Simulation summary

Task: estimate the r²SCAN result for CsCl-type YRh.
Answer: bulk modulus 117 GPa